{"formula": "monoclinic HfO2", "sg": "P21/c", "case": "defect pair of La substituting for Hf and Y substituting for Hf, charge -1, spin 1/2, about C1 symmetry, nucleus: Y with 7 O at 2.15 to 2.46 Å, part of the defect, 2.17 Å from the atom with the most spin", "xc": "HSE", "remark": "this charge is never the stable one", "spin-up minus spin-down electron count in the atom's Voronoi cell [electrons]": -0.008, "PAW-sphere s spin population of the atom [electrons]": -0.002, "p contribution to the site's PAW-sphere spin magnetisation [electrons]": -0.004, "atomic d spin population ρ_d (PAW sphere) [electrons]": -0.010, "f-orbital spin population in the atom's PAW sphere [electrons]": 0.001}
{"formula": "diamond-cubic Ge", "sg": "Fd-3m", "case": "defect pair of N at a substitutional site and Si at a substitutional site, at the measured lattice, charge 0, spin 1/2, about Cs symmetry, nucleus: Ge with 4 Ge at 2.45 Å, 4.0 Å from the atom with the most spin", "xc": "r2SCAN on HSE06 geometries", "spin-up minus spin-down electron count in the atom's Voronoi cell [electrons]": 0.038}
{"formula": "c-Si", "case": "interstitial Ti atom, charge 0, spin 1, about C3v symmetry, nucleus: Si with 4 Si at 2.36 Å, 5.96 Å from the atom with the most spin, mean of 3 alike", "xc": "r2SCAN on HSE06 geometries", "remark": "the ground state is unsure", "spin-up minus spin-down electron count in the atom's Voronoi cell [electrons]": 0.000}
{"formula": "4H-SiC", "sg": "P63mc", "case": "Ga on Si's site next to interstitial C, 4H polytype, charge 0, spin 1/2, on the quasi-cubic site of Si, about Cs symmetry, nucleus: Si with 4 C at 1.79 to 1.86 Å, 1.79 Å from the atom with the most spin, mean of 2 alike", "xc": "HSE", "spin-up minus spin-down electron count in the atom's Voronoi cell [electrons]": 0.052, "PAW-sphere s spin population of the atom [electrons]": 0.009, "p contribution to the site's PAW-sphere spin magnetisation [electrons]": 0.031, "atomic d spin population ρ_d (PAW sphere) [electrons]": 0.005}
{"formula": "A-La2O3", "case": "defect pair of Ge substituting for La and Y substituting for La, charge 0, spin 1/2, about Cs symmetry, nucleus: La with 7 O at 2.38 to 2.78 Å, 3.93 Å from the atom with the most spin, mean of 2 alike", "xc": "PBEsol on HSE06 geometries", "remark": "this charge is never the stable one", "spin-up minus spin-down electron count in the atom's Voronoi cell [electrons]": 0.008}
{"formula": "HfO4Zr", "sg": "Pc", "case": "defect pair of W substituting for Hf and an interstitial H atom, polar orthorhombic phase, Hf and Zr in alternate (001) planes, charge 0, spin 1/2, about C1 symmetry, nucleus: W with 1 H at 1.65 Å and 7 O at 2.05 to 2.22 Å, part of the defect and with the most spin", "xc": "r2SCAN on HSE06 geometries", "spin-up minus spin-down electron count in the atom's Voronoi cell [electrons]": 0.771}
{"formula": "zinc-blende InP", "sg": "F-43m", "case": "Ga substituting for P, charge -1, spin 1/2, about C1 symmetry, nucleus: P with 4 In at 2.55 to 2.62 Å, 4.09 Å from the atom with the most spin", "xc": "PBEsol on HSE06 geometries", "spin-up minus spin-down electron count in the atom's Voronoi cell [electrons]": 0.056}
{"formula": "zinc-blende GaP", "case": "Si substituting for P, charge 0, spin 1/2, about Cs symmetry, nucleus: P with 4 Ga at 2.35 to 2.38 Å, 3.84 Å from the atom with the most spin", "xc": "DD-PBE0 on HSE06 geometries", "remark": "probably depends on the cell's size; sensitive to the k-mesh", "spin-up minus spin-down electron count in the atom's Voronoi cell [electrons]": 0.026}